First-principles data

With ωB97M-V/SMD//B3LYP-D4, we obtain for the second reaction intermediate of Si–N bond cleavage by H2O, assisted by NH3, in the Si(NHSiH3)F2-NHSiH3 cluster model of silicon nitride in water (3 further explicit waters, etchant at 1 mol/L, associative path; at this point: adduct) a Wiberg bond index of the Si–N bond to the leaving group of 0.42, an IAO partial charge of the central Si of 1.89 e, an IAO charge q(N) of the leaving atom of -0.95 e and a Wiberg index of the Si–O bond just formed of 0.72.

Calculations on cation–anion codoped Pca2₁ Hf0.5Zr0.5O2 (La on 12.5% of cation sites, F on 6.25% of anion sites) (stress-free, one quasi-random Hf14Zr14La4O60F4 cell, single domain, axis 1 the long one and 3 along the polarization as counted from fluorite) with PBEsol (remark: not checked against measurements) yield an elastic constant C11 of 306 GPa, an elastic constant C22 of 342 GPa, an elastic constant C33 of 352 GPa, an elastic constant C23 of 133 GPa, an elastic constant C13 of 112 GPa and an elastic constant C12 of 127 GPa.

With HSE06 ΔSCF on r2SCAN+rVV10 geometries, we obtain for a surface O atom (bonded to 2 Hf, and to C of the adsorbate; 0.1 Å below the adsorbate-free surface's top heavy atom) beside reacted hexafluorobutadiene (split into C4F5 (on Hf and O) and F (on Hf)) on fluorinated m-HfO2(001) with 7.6 bridging F/nm² (coverage 0.95 per nm²) (remark: its lab check passed, but had no case like this; one of several forms of this termination; the surface is metastable, as it has a lower form; other products may be lower) a binding energy E_b of the oxygen 1s level with respect to the vacuum level of the surface without adsorbates (calibrated to one measured line) of 538.33 eV and an O 1s core-level shift with respect to the substrate line of 1.85 eV.

With PBEsol, we obtain for potassium tantalate [Pm-3m] (cubic perovskite structure, in tension along [111], other stresses relaxed) (remark: past the first instability in r2SCAN) a true tensile stress at 45% strain of 72.2 GPa, a true tensile stress at 47.5% strain of 72.6 GPa, a true tensile stress at 50% strain of 72.4 GPa, a true tensile stress at 52.5% strain of 72.6 GPa, a true tensile stress at 55% strain of 72.0 GPa and a true tensile stress at 57.5% strain of 71.2 GPa.